DFT results

a-In–Ga–Zn–O with cation ratio In:Ga:Zn = 2:1:3, Zn atom (bonded to 5 O at 1.97 to 2.23 Å), defect-free, melt-quenched sample 2 by HSE06 on r2SCAN geometries (remark: such values missed their lab check; a learned potential made the glass) → ⁶⁷Zn NQCC (C_Q) 14.3 MHz
[TaO(C3H2O4)(OH)2(H2O)]⁻ anion in water, distorted octahedral, singlet, ligand bound by 2 carboxyl O; ligand, in any protonation state: malonate by B3LYP-D4/C-PCM with no outer waters → oxygen–hydrogen bond length for the most positive hydrogen 0.971 Å, zero-point energy 279.6 kJ mol⁻¹, co-ordination number of the tantalum centre 6